a single Ge adatom on Al(100) was studied in r2SCAN+rVV10, where its energy change on exchange with a surface atom equals 0.837 eV.

a single W adatom on the Mo(110) surface whose outermost layer is one-quarter Ge was studied in r2SCAN+rVV10 (remark: the added element's arrangement is assumed), where its energy change on exchange with a surface atom equals -2.215 eV.

Within DFT-PBEsol, a single W adatom on Pt(111) under 1.5% of biaxial tension is found to have an energy change on exchange with a surface atom of -1.905 eV.